First-principles data

The reaction La(acac)* + Cl* + Hacac(g) → La(acac)2* + HCl(g) at a top La atom (originally bonded to 8 Cl) on LaCl3(10-10) (1.96 nm² cell) was studied in ωB97M-V//r²SCAN+rVV10 (remark: not checked against measurements), where its reaction energy of ligand uptake equals -0.35 eV.
Interstitial C next to interstitial N in diamond cubic Si in Fd-3m (charge 0, spin 1/2, about Cs symmetry, nucleus: Si with 4 Si at 2.33 to 2.36 Å, 5.14 Å from the atom with the most spin, mean of 2 alike) was studied in PBEsol on HSE06 geometries, where its site spin magnetisation (Voronoi-cell integration) equals 0.016 electrons.
Within G0W0@r²SCAN, free-standing monolayer SnO is found to have a theoretical band gap, E$_{g}$ of 5.50 eV.
an unsupported 12-cation-layer slab model of the (10$\bar{1}$0) surface of α-Al$_{2}$O$_{3}$ (corundum, R$\bar{3}$c) (indexed on a 4.8 × 4.8 × 13.0 Å cell, with 6 H2O taken up on each face per 62 Å² cell) was studied in LDA on r²SCAN+rVV10 geometries (remark: not checked against measurements; sensitive to the arrangement of H), where its absolute electrostatic potential energy difference between the vacuum regions on either side of the slab equals 0.00 eV.
An O vacancy (charge +1; the missing O was bonded to 2 Ga and 1 Zn; nearest metals Ga at 2.3 Å, Zn at 2.7 Å, Ga at 3.2 Å, Ga at 3.3 Å and Zn at 3.5 Å) in amorphous InGaZnO4 was studied in HSE06 on r²SCAN geometries (remark: not checked against measurements; a learned potential made the glass; this form is never the stable one in HSE06), where its overall ESR hyperfine broadening from In, Ga and H nuclei (standard deviation σ) equals 55.0 mT, its second-moment width √M$_{2}$ of the full In, Ga and H ESR hyperfine envelope omitting the nucleus with the largest share of M$_{2}$ equals 4.0 mT and its participation ratio P of the spin distribution (~170-atom cell, whole cell = 1) equals 0.041.
HCl adsorbed on bare Ni(111) (coverage 1.20 per nm², reacted: split into Cl (on Ni) and H (on Ni), 1 Cl-H bond opened) was studied in RPBE (remark: the same calculation in r2SCAN+rVV10 missed its lab check; other products may be lower), where its ΔE$_{ads}$, reactive, from the gas phase (exothermic < 0) equals -1.31 eV.
Within r²SCAN on r²SCAN+rVV10 geometries, an F atom (bonded to 3 Co of the surface) of the adsorbed product of the step MoF6 → MoF5* + F* on clean (0001) surface of cobalt (coverage 1.19 per nm²) (remark: the product may have lower forms) is found to have a ground-state q$_{Bader}$(F) of -0.69 e, a Bader atomic charge q(F) in the core-hole final state, hole charge counted of -0.04 e and a Bader electron gain ΔN of the adsorbate in response to core ionization (overestimates the transferred charge) of 0.45.
Within harmonic transition-state theory on optB88-vdW//rev-vdW-DF2, the reaction BBB* → B2* + B* on Si-terminated tetragonal MoSi2(112) (remark: the same calculation in rev-vdW-DF2 missed its lab check on barriers; the surface itself rearranges; an adsorbed atom has sunk below the surface; the saddle has no imaginary mode on a rigid slab; the barrier may be too low, as DFT didn't follow the whole path) is found to have a log10 of the reverse rate constant in s⁻¹ at 300 °C, per site at unit coverages of 5.4.